First-principles data

| Formula | Symmetry | Case | Method | Remark | Result |
|---|---|---|---|---|---|
| La₂Y₃LuO₉ | P3m1 | -0.8% biaxial strain in the (10-10) plane | SevenNet-l3i5 (machine-learned potential) | - | E_strain 0.312 meV atom⁻¹; mean in-plane stress (negative in compression) -0.429 GPa |
| GeSe2 | I-42d | -1.5% biaxial strain in the (110) plane, other dimensions held | MACE-MPA-0 (machine-learned potential) | - | E_strain 1.868 meV atom⁻¹; mean in-plane stress (negative in compression) -0.720 GPa |
| TlCu₃Se₂ | C2/m | +3% biaxial strain in the (001) plane, other dimensions held | PET-MAD-S 1.6 (machine-learned potential) | - | E_strain 9.478 meV atom⁻¹; mean in-plane stress (negative in compression) 2.297 GPa |
| Ni₂AgCu₅ | Pmm2 | -3% uniaxial strain along [100] | EAM (force field) | - | E_strain 4.070 meV atom⁻¹; uniaxial stress (tension positive) -3.888 GPa |
| Cs₂NaZnF₆ | Fm3̄m | -1% biaxial strain in the (111) plane | HSE06 | - | E_strain 0.744 meV atom⁻¹; mean in-plane stress (negative in compression) -0.736 GPa |
| Mg6SeS2Te3 | P31m | +1% biaxial strain in the (0001) plane | r²SCAN+D4 | - | E_strain 1.310 meV atom⁻¹; mean in-plane stress (negative in compression) 0.758 GPa |
| cadmium diarsenide | I4₁22 | +1.6% biaxial strain in the (100) plane, other dimensions held | r²SCAN | - | E_strain 3.626 meV atom⁻¹; mean in-plane stress (negative in compression) 1.571 GPa |
| Ta2Co2Al | P4/mbm | +3% biaxial strain in the (001) plane | PBEsol | doubtful | E_strain 18.94 meV atom⁻¹ |